Simulation summary

According to MACE-MPA-0 (machine-learned potential), PtW3S6Se2 (P3m1) (remark: doubtful: it includes the strain energy of another functional's geometry) has a heat of formation of -0.38 eV atom⁻¹. According to DFT (r2SCAN), Ru2RhNiAl4 intermetallic (P4mm) has a heat of formation of -0.84 eV atom⁻¹. According to DFT-PBEsol, ordered Hg2Se0.5S0.5 (R-3m) has a heat of formation of -0.02 eV atom⁻¹. At the MACE-MPA-0 (machine-learned potential) level, the zirconium platinum tin selenide ZrPtSnSe6 (P3m1) (remark: doubtful: it includes the strain energy of another functional's geometry) shows a heat of formation of -0.68 eV atom⁻¹. At the DFT (r2SCAN) level, V3Re5 intermetallic (P4/mmm) shows a heat of formation of -0.30 eV atom⁻¹. According to DFT (r2SCAN), the tantalum iridium germanide Ta2IrGe2 (P4/mbm) has a heat of formation of -0.22 eV atom⁻¹. At the rVV10 level, C10H7P3 (P-1) shows a heat of formation of 0.10 eV atom⁻¹. According to DFT-PBEsol, AlIn4NSb4 (R3m) has a heat of formation of 0.20 eV atom⁻¹. At the MACE-MPA-0 (machine-learned potential) level, NbPdAg intermetallic (I4mm) shows a heat of formation of -0.02 eV atom⁻¹. According to DFT-PBEsol, Mn4AuSn5 intermetallic (P4/mmm) has a heat of formation of 0.24 eV atom⁻¹. At the PET-OMat-S (machine-learned potential) level, Cr2Hf3C2N3 (I4mm) shows a heat of formation of -0.93 eV atom⁻¹. At the rVV10 level, C5H5ClIP (P2_1/m) shows a heat of formation of -0.06 eV atom⁻¹.